* MoSnS2Te2 in C2: DFT-LDA calculated minimum direct energy gap 1.044 eV
* NaC in Immm: hybrid DFT (HSE06) calculated minimum direct energy gap 4.838 eV